First-principles data

compound & space group & system & method & remark & result \\
\hline
gaseous SiMe2(OiPr) & - & name: isopropoxodimethylsilicon & ωB97M-V//ωB97X-D3(BJ) & - & root-mean-square orbital radius r$_{rms}$ of the excess electron (relaxed anion) 1.9 Å \\
a shorted capacitor of polar (Pca21) Hf0.5Zr0.5O2 (111) between Ru(0001) electrodes & - & 6 cation planes thick, ordered alloy, hcp Ru strained to fit the film, abrupt single-domain model, polarization counted from cubic fluorite, polarized from bottom to top, with one O vacancy just under cation plane 6 from the bottom (by its place in the cubic fluorite), on a site that is threefold in the bulk, one per 45 Å², neutral cell & r2SCAN+rVV10 & not checked against measurements & post-relaxation distance from the vacant lattice site to the closest Zr 2.17 Å; post-relaxation distance from the vacant lattice site to the closest O 2.13 Å; post-relaxation distance from the vacant lattice site to the closest Hf 2.15 Å \\
polar orthorhombic (Pca21) HfO2 with Gd on 6.25% of the cation sites, Ce on 3.12% of the cation sites and compensating vacancies on 1.56% of the O sites & - & stress-free, one quasi-random Hf29Gd2CeO63 cell, single domain, axis 1 the long one and 3 along the polarization as counted from fluorite & r2SCAN+rVV10 & not checked against measurements & d33 piezoelectric coefficient -2.2 pm/V; d31 piezoelectric coefficient -1.8 pm/V; d32 piezoelectric coefficient -2.3 pm/V; d15 piezoelectric coefficient -1.8 pm/V; d24 piezoelectric coefficient 6.9 pm/V; clamped-film piezoelectric coefficient d33,f along c -3.58 pm/V \\
gas-phase dissociation InH2(NMe3)⁻ → InH2⁻ + NMe3 & - & - & ωB97M-V//ωB97X-D3(BJ) & not checked against measurements & reaction energy for dissociation at 0 K 0.30 eV \\
substitutional defect Hf_Mo in an unsupported 2H-MoSe$_2$ sheet one monolayer thick & - & - & r2SCAN+rVV10 & not checked against measurements & neutral defect formation energy referenced to hcp Hf and bcc Mo -0.60 eV \\
AlN(0001) with 75% of the top-layer Al atoms terminated by OH and 25% by H$_2$O & - & etch step *Al + *OH + HF(g) + NH3(g) → *Al-F + H2O(g) + NH3(g) (HF turning OH into H2O, with NH3 as the proton's relay), 1.00 nm² surface cell & r2SCAN+rVV10 & other bonds change too; the polar slab has an unscreened field; the saddle covers only a later part of the step; the surface is metastable, as it has a lower form & μ$_⊥$(TS) − μ$_⊥$(initial surface) per cell, positive toward the vacuum 0.30 e Å \\
Si-doped polar orthorhombic HfO$_2$ (Pca2₁) with Si on 3.12% of cation sites & - & zero stress, single Hf$_{31}$SiO$_{64}$ SQS cell, homogeneous polarization switching with polar and spacer layers interchanged & r2SCAN & not checked against measurements & energy of the switched state relative to the initial state, with the dopant sites unchanged 0.1 meV per formula unit; P$_s$ along c (ΔP/2) 46.4 μC/cm2 \\
the gas-phase dissociation TiCl2Br⁺ → TiCl2 + Br⁺ & - & - & ωB97M-V//ωB97X-D3(BJ) & not checked against measurements; unsure, as CCSD(T) disagrees & reaction energy for dissociation at 0 K 6.24 eV \\
free-standing (-111) slab of monoclinic (P21/c) ZrO$_2$ with 5 cation layers & - & in-plane lattice constants optimized, areas taken before relaxation, unpassivated & r2SCAN on r2SCAN+rVV10 geometries & not checked against measurements & γ$_{surf}$ (mean of both faces) 1.12 J m-2; ΔE vs. bulk monoclinic (P21/c) 311.4 meV per cation; size of the vacuum-level shift from one face to the other 0.00 eV \\
a Ga dangling bond (backed by three N) with added F near the interface of SiO2 on the polar faces of Al0.25Ga0.75N & - & 0.6 Å into the Al0.25Ga0.75N from interface 1, the metal face, (0001), of Al0.25Ga0.75N against SiO2 & HSE06 & one site in one model; the passivant also bonds to other atoms & net spin magnetic moment in charge state 0 0.00 Bohr magnetons; shortest bond distance from the F atom, to a neighbouring Ga, charge state 0 1.993 Å; partial charge of the fluorine atom from intrinsic atomic orbitals, charge state 0 -0.48 e \\
Pb:HfO$_2$ in the non-polar Pbcn phase, with Pb on 3.12% of cation sites and compensating V_O on 1.56% of O sites & - & σ = 0, single SQS configuration, Hf$_{31}$PbO$_{63}$ & LDA & not checked against measurements & total energy relative to the ferroelectric orthorhombic phase (Pca21) 125.1 meV per formula unit \\
SiCl$_2$N(CH$_3$)$_2$_ad → SiClN(CH$_3$)$_2$_ad + Cl_ad on IrSi (011) (Si-terminated, axes b < a < c) & - & - & rev-vdW-DF2 & this method missed its lab check & barrier height from the adsorbed reactant to the transition state 0.28 eV \\
second intermediate in the aqueous cleavage of the Si-N bond of SiF2-NH in the ring SiF2NH(SiH2NH)2 (a cluster model of silicon nitride) by HF with H3O⁺ & - & 3 further explicit waters, etchant at 1 mol/L, its parts already together, associative path; at this point: adduct & B3LYP-D4/C-PCM & - & d(Si–N) for the bond to the leaving group 1.991 Å \\
In-Ga-Zn oxide (amorphous, 1:1:2 metal atomic ratio) & - & Ga atom (bonded to 4 O; 3.62 Å from the defect) at an O vacancy holding two H (charge +2; as one H on metal and a hydroxyl; the missing O was bonded to 1 In and 3 Zn; nearest metals Zn at 2.0 Å, Zn at 2.0 Å, In at 2.1 Å, Zn at 2.4 Å and Zn at 3.6 Å) & r2SCAN & such values missed their lab check; a learned potential made the glass; the sign means little, as η is near 1 & ⁷¹Ga quadrupole coupling constant (C_Q) -18.0 MHz; η$_Q$ 0.90 \\
amorphous Al$_2$O$_3$ MIM capacitor with W(110) electrodes & - & Al atom (bonded to 6 O at 1.82 to 2.19 Å; 3.3 Å into the amorphous Al2O3 from the electrode's outer plane) in a stack & LAK ΔSCF on r2SCAN geometries & atoms' shifts narrowly missed their lab check; one small model of the interface; the stack has a lower, rebuilt form; the oxide's binding energies are probably too high & E$_B$(Al 2p) relative to E$_F$, calibrated to one measured peak 75.47 eV \\
In-Ga-Zn oxide (amorphous, 3:1:2 metal atomic ratio) & - & In atom (bonded to 6 O at 2.09 to 2.32 Å), pristine, quenched model 5 & r2SCAN & such values missed their lab check, which had only other elements; a learned potential made the glass & ¹¹⁵In quadrupolar coupling constant C_Q -268 MHz; η$_Q$ 0.50 \\
InGaZnO$_4$ (amorphous) & - & O atom (bonded to 2 Ga and 1 Zn at 1.84 to 1.92 Å), pristine, quenched model 4 & r2SCAN & such values missed their lab check; a learned potential made the glass & NQCC C_Q for ¹⁷O 4.64 MHz; η$_Q$ 0.30 \\
bare MgO(100) & - & surface O atom (bonded to 4 Mg, and to Zr of the adsorbate; 0.4 Å above the adsorbate-free surface's top heavy atom) beside intact adsorbed Zr(NEtMe)4, coverage 0.71 per nm² & HSE06 ΔSCF on r2SCAN+rVV10 geometries & its lab check passed, but had no case like this & E$_B$(O 1s) (adsorbate-free surface E$_{vac}$ = 0, calibrated to one experimental line) 533.88 eV; E$_B$(O 1s) − E$_B$(substrate O 1s) 0.19 eV \\
gaseous TaCl3(OtBu) & - & name: (tert-butoxo)trichlorotantalum & B2GP-PLYP-D3(BJ)//ωB97X-D3(BJ) & not checked against measurements & ionisation energy (vertical) 6.85 eV; ionization energy (adiabatic) 6.02 eV; electron affinity at the fixed neutral geometry 0.63 eV; EA (adiabatic) 1.42 eV; vertical detachment energy (VDE) of the anion 2.19 eV \\
Al(Me-amd)(CH3) adsorbed on Cu(111) & - & Me-amd: N,N'-dimethylacetamidinate & rev-vdW-DF2 & - & shortest Al–Cu bond length between adsorbate and surface 2.54 Å; longest Al–C bond in the adsorbed species 2.37 Å; length of the Al–N bond in the adsorbed state 1.95 Å; longest C–N bond in the adsorbed species 1.45 Å; intra-adsorbate C–C bond length 1.49 Å \\
CaCu5-type Cu$_5$Sr & - & single-crystalline, specularity parameter p = 0, average over crystal orientations & PBEsol + a Boltzmann size-effect model & not checked against measurements; its bulk resistivity comes from a calculation that missed its lab check & ρ(295 K) of a square wire, w = h = 5 nm 34.5 μΩ cm; ρ(295 K) of a square wire, w = h = 10 nm 22.8 μΩ cm; ρ(295 K) of a square wire, w = h = 20 nm 16.8 μΩ cm; ρ(295 K) of a square wire, w = h = 50 nm 13.3 μΩ cm \\
splitting of chemisorbed SiH$_2$OH into adsorbed SiHOH and a hydrogen adatom on Si-terminated MoSi$_2$(112) with the tetragonal structure & - & - & harmonic transition-state theory on optB88-vdW//rev-vdW-DF2 & the same calculation in rev-vdW-DF2 missed its lab check on barriers; the barrier may be too low, as DFT didn't follow the whole path & base-10 logarithm of the forward reaction rate constant in s⁻¹ at 200 °C 5.9; base-10 logarithm of the forward reaction rate constant in s⁻¹ at 300 °C 7.2; base-10 logarithm of the forward reaction rate constant in s⁻¹ at 400 °C 8.1; log10 of the reverse rate constant in s⁻¹ at 300 °C, per site at unit coverages 4.3 \\
ZB indium phosphide & - & Bi$_{\mathrm{P}}$, neutral defects at 1e20 cm⁻³ & r2SCAN + T-matrix and Boltzmann transport & this method missed its lab check & relative decrease in lattice thermal conductivity κ$_L$ at 300 K 66 %; 300 K thermal resistivity rise due to defects 30 m K/kW \\
NiCuSb2 & P-3m1 & (10-10) top surface, current along [-12-10], single crystal with fully diffuse surfaces & r2SCAN + a Boltzmann size-effect model & not checked against measurements; its bulk resistivity comes from a calculation that missed its lab check & thin-film resistivity at 295 K and 5 nm thickness 16.9 μΩ cm; thin-film resistivity at 295 K and 10 nm thickness 12.7 μΩ cm; thin-film resistivity at 295 K and 20 nm thickness 10.4 μΩ cm \\
c-silicon & - & Zn$_{\mathrm{Si}}$–Al$_{\mathrm{Si}}$ pair, charge 0, spin 1/2, about Cs symmetry, nucleus: Si with 4 Si at 2.35 to 2.36 Å, 2.35 Å from the atom with the most spin, mean of 2 alike & r2SCAN on HSE06 geometries & the cell is far too small for this state & net unpaired spin inside the atomic Voronoi polyhedron 0.022 electrons \\
the gas-phase dissociation BH(NHMe)2 → BH(NHMe) + NHMe & - & - & CCSD(T)//ωB97X-D3(BJ) & not checked against measurements & bond dissociation energy (BDE) at 0 K 5.23 eV \\
e + CF$_3$Br → F + CF$_2$Br+ + 2e (dissociative ionization, gas phase) & - & - & CCSD(T)//ωB97X-D3(BJ) & - & thermochemical onset at 0 K 13.56 eV \\
bare Mo(110) & - & ordered monolayer of the alkyne C10H18 (R-C≡CH → RCC* + ½ H2, R = octyl) & optB88-vdW on rev-vdW-DF2 geometries & this kind of calculation missed its lab check & most stable coverage by energy per molecule (among 3.58, 4.09 and 4.77) 3.58 molecules/nm² \\
the aqueous reaction HF + GeCl2(OH)(OGeH3) → GeH3(OH) + GeFCl2(OH) & - & undissociated molecules at 1 mol/L in pure water, no explicit solvent & ωB97M-V/SMD//B3LYP-D4 & checked against only a few measurements; the continuum hydrates HF too weakly & free energy of reaction ΔG$_r$ (T = 25 °C) -10.1 kJ mol⁻¹; electronic reaction energy ΔE -1.4 kJ mol⁻¹ \\
In-Ga-Zn oxide (amorphous, 1:2:1 metal atomic ratio) & - & O atom (bonded to 2 In and 1 Ga; 3.09 Å from the defect) at interstitial H (charge +1; as a hydroxyl; nearest metals Ga at 2.4 Å, In at 2.6 Å, In at 2.7 Å, In at 2.9 Å and In at 3.0 Å) & r2SCAN & such values missed their lab check; a learned potential made the glass & NQCC C_Q for ¹⁷O 4.06 MHz; η$_Q$ 0.85 \\
gaseous WO2Cl & - & name: chlorodioxotungsten & PBE0-D3(BJ)//ωB97X-D3(BJ) & not checked against measurements & ionisation energy (vertical) 10.09 eV; ionization energy (adiabatic) 9.48 eV; electron affinity at the fixed neutral geometry 2.30 eV; EA (adiabatic) 2.44 eV; vertical detachment energy (VDE) of the anion 2.57 eV \\
Ni(iPr-amd)2 adsorbed on Ni/Si-terminated NiSi(111) precovered with 2.6 Si per nm² & - & 1.54 nm² cell, iPr-amd: N,N'-diisopropylacetamidinate & RPBE//rev-vdW-DF2 & the same calculation in rev-vdW-DF2 missed its lab check on clean surfaces; the surface itself rearranges; the layer rearranges into a higher form than its reference, and a lower one may exist & surface binding energy of the adsorbate, E$_b$ (negative if bound) -0.26 eV \\